Calculated properties

r2SCAN on HSE06 geometries predicts that a substitutional Tc impurity at the Al site (Tc_Al) in α-Al2O3 (charge +1, spin 3/2, about C3 symmetry, nucleus: Tc with 6 O at 1.96 to 2.00 Å, part of the defect and with the most spin) (remark: transition-metal guests' couplings missed their lab check; the orbital term is left out, and may be large) has an isotropic hyperfine coupling constant a_iso of ⁹⁹Tc of -343 MHz and a technetium-99 anisotropic hyperfine coupling b (A∥ = a + 2b) of 1.59 MHz.

hybrid DFT (HSE06) predicts that a substitutional Tc impurity at the Si site (Tc_Si) in zinc blende Si0.5Ge0.5 (an ordered alloy, charge 0, spin 1/2, about D2d symmetry, nucleus: Tc with 4 Ge at 2.42 to 2.43 Å, part of the defect and with the most spin) (remark: transition-metal guests' couplings missed their lab check; the orbital term is left out, and may be large) has an isotropic hyperfine coupling constant a_iso of ⁹⁹Tc of -198 MHz and a technetium-99 anisotropic hyperfine coupling b (A∥ = a + 2b) of 98.9 MHz.

PBEsol on HSE06 geometries gives a substitutional Tc impurity at the Zr site (Tc_Zr) in monoclinic ZrO2 (P2_1/c, No. 14) (charge -3, spin 1, about C1 symmetry, nucleus: Tc with 4 O at 1.98 to 2.13 Å and 2 Zr at 2.71 to 2.75 Å, part of the defect and with the most spin) (remark: transition-metal guests' couplings missed their lab check; this charge is never the stable one; the ground state is unsure; the orbital term is left out, and may be large) an isotropic hyperfine coupling constant a_iso of ⁹⁹Tc of -154 MHz and a technetium-99 anisotropic hyperfine coupling b (A∥ = a + 2b) of 68.4 MHz.

hybrid DFT (HSE06) predicts that Tc on Si's site in β-Si3N4 (P63/m) (charge +2, spin 1/2, about Cs symmetry, nucleus: Tc with 4 N at 1.82 to 1.85 Å, part of the defect and with the most spin) (remark: transition-metal guests' couplings missed their lab check; the orbital term is left out, and may be large) has an isotropic hyperfine coupling constant a_iso of ⁹⁹Tc of -256 MHz and a technetium-99 anisotropic hyperfine coupling b (A∥ = a + 2b) of 107 MHz.